Computed values

Q: What does r2SCAN+SOC give for Au1 Ba1 Bi1 Ca1 (F-43m)?
A: The SOC-corrected r2SCAN band gap is 0.45 eV.